Calculated properties

r2SCAN+U gives CuMgFeO₃ [Pbca] a mean atomic volume of 10.8 Å3/atom.
r2SCAN+rVV10 gives Y₂ZrN₂S₂ [Cmce] a mean atomic volume of 17.6 Å3/atom.